Ga2AlN3 (Cmc21, No. 36), under biaxial strain of -1.6% in the (001) plane
functional: GLLB-SC
orientationally averaged effective hole mass (harmonic average): 0.649 mₑ

Ta3SbO10 (Pm, No. 6)
functional: PBE
orientationally averaged effective hole mass (harmonic average): 2.198 mₑ

Rb4Si2GeCS2 (Cm, No. 8), uniaxial strain ∥ [100]: +1.6%
functional: PBE
remark: doubtful: the result may have an error that comes from the set-up or the analysis
orientationally averaged effective hole mass (harmonic average): 2.498 mₑ

SrPbZr2O6 (Pmm2, No. 25)
functional: PBEsol
orientationally averaged effective hole mass (harmonic average): 0.836 mₑ

Ga2AlP3 (I-4m2, No. 119), in the Ga2AlAs3 lattice
functional: rSCAN
orientationally averaged effective hole mass (harmonic average): 0.229 mₑ

ordered Sc0.25In0.25Al0.5N (P3m1, No. 156), -2.25% biaxial strain parallel to (11-20), zero out-of-plane strain
functional: rSCAN
orientationally averaged effective hole mass (harmonic average): 0.799 mₑ
strain energy: 17.17 meV/atom
mean in-plane stress (negative in compression): -9.846 GPa

ordered Mo0.5W0.5Se1.25Te0.75 (P3m1, No. 156)
functional: rev-vdW-DF2
orientationally averaged effective hole mass (harmonic average): 1.354 mₑ

TiO2 (P6222, No. 180)
functional: SCAN
remark: doubtful
orientationally averaged effective hole mass (harmonic average): 1.755 mₑ
experiment: TiO2 (anatase, I41/amd): hole mass 0.8 m_e (298 K)

GaAlSe3 (Cm, No. 8)
functional: PBE+D3
orientationally averaged effective hole mass (harmonic average): 0.742 mₑ

CeSnO4 (C2/c, No. 15)
functional: PBEsol
orientationally averaged effective hole mass (harmonic average): 1.999 mₑ

InAlO3 (P63/mmc, No. 194), under 3 GPa pressure
functional: PBEsol
orientationally averaged effective hole mass (harmonic average): 1.446 mₑ

Ga2SeS, sheet
functional: PBE+SOC
remark: doubtful
orientationally averaged effective hole mass (harmonic average): 3.368 mₑ

La2O2Se (P-3m1, No. 164), uniaxial strain ∥ [0001]: -2%
functional: PBEsol
orientationally averaged effective hole mass (harmonic average): 1.033 mₑ
strain energy: 3.262 meV/atom
stress along the uniaxial loading direction (positive for tension): -2.531 GPa

MgBeSe2 (P63mc, No. 186)
functional: PBEsol+D3(BJ)
orientationally averaged effective hole mass (harmonic average): 0.527 mₑ

CaIn2Se4 (I-42m, No. 121)
functional: PBE+D3(BJ)
orientationally averaged effective hole mass (harmonic average): 1.444 mₑ

ordered Ga0.625Al0.375N (P3m1, No. 156)
functional: PBE
orientationally averaged effective hole mass (harmonic average): 0.670 mₑ

InAlZnO4 (R3m, No. 160)
functional: RPBE
orientationally averaged effective hole mass (harmonic average): 2.392 mₑ

Zn3Al2S6 (R3, No. 146)
functional: PBEsol
orientationally averaged effective hole mass (harmonic average): 1.106 mₑ

CdBeSSe (Pmm2)
functional: PBEsol
orientationally averaged effective hole mass (harmonic average): 0.340 mₑ
G_Hill: 29.25 GPa
Young's modulus (Voigt–Reuss–Hill average): 76.97 GPa
ν_VRH: 0.316
longitudinal sound velocity v_l (polycrystalline): 4.786 km/s

CdZn3Te4 (P3m1), +1.2% biaxial strain in the (0001) plane
functional: PBEsol
orientationally averaged effective hole mass (harmonic average): 0.218 mₑ
strain energy: 2.191 meV/atom
mean in-plane stress (negative in compression): 1.076 GPa

ordered Sn0.5Si0.5C (R3m, No. 160)
functional: GLLB-SC
orientationally averaged effective hole mass (harmonic average): 0.383 mₑ

ordered SnS0.25Se1.75 (C2, No. 5), in the Ge4SSe7 lattice
functional: r2SCAN
orientationally averaged effective hole mass (harmonic average): 0.406 mₑ

ScGe2TaO6 (Pmm2, No. 25)
functional: r2SCAN+rVV10
orientationally averaged effective hole mass (harmonic average): 0.643 mₑ

Mo2TeS3 (Cm), +3% uniaxial strain along [001], other dimensions held
functional: PBE+D3(BJ)
orientationally averaged effective hole mass (harmonic average): 0.860 mₑ
strain energy: 9.238 meV/atom
stress along the uniaxial loading direction (positive for tension): 5.276 GPa

Sn3Si2GeSe12 (P1, No. 1)
functional: PBE
remark: doubtful
orientationally averaged effective hole mass (harmonic average): 1.755 mₑ

spinel MgRh2O4, -3% [001] uniaxial strain, lateral dimensions fixed
functional: PBEsol
remark: doubtful
orientationally averaged effective hole mass (harmonic average): 5.138 mₑ

rhombohedral perovskite BiAlO3, uniaxial strain ∥ [0001]: +1.2%
functional: vdW-DF2
orientationally averaged effective hole mass (harmonic average): 1.803 mₑ

MgCu2SiSe4 (Pmn21)
functional: PBEsol
orientationally averaged effective hole mass (harmonic average): 0.370 mₑ

MgCd2Zn2Te5 (R3m)
functional: PBE
orientationally averaged effective hole mass (harmonic average): 0.227 mₑ

ordered ZnS0.25Se0.25Te0.5 (Pm, No. 6), under 0.5 GPa pressure
functional: PBE
orientationally averaged effective hole mass (harmonic average): 0.221 mₑ

Th2CeO6 (Immm), +0.8% uniaxial strain along [001]
functional: r2SCAN
remark: doubtful
orientationally averaged effective hole mass (harmonic average): 1.302 mₑ

10H-SiC (P3m1, No. 156), uniaxial strain ∥ [0001]: -1%
functional: GFN1-xTB (tight binding)
orientationally averaged effective hole mass (harmonic average): 0.901 mₑ
strain energy: 1.520 meV/atom
stress along the uniaxial loading direction (positive for tension): -4.318 GPa
experiment: unstrained SiC (alpha, wurtzite, P63mc): hole mass 1 m_e (300 K)